First-principles data

| formula | space group | functional | result |
|---|---|---|---|
| SrPdTl2 | Cmcm | r2SCAN | charge-current spin polarization Pj (majority spin positive) 0.0 % |
| Sr4SbAsO | I4mm | r2SCAN+rVV10 | V/N 28.9 Å^3/atom |